Calculated properties

- V4InGaC2 in P-3m1, #164, 2 + 2 superlattice: r²SCAN atomic volume 12.5 Å³ per atom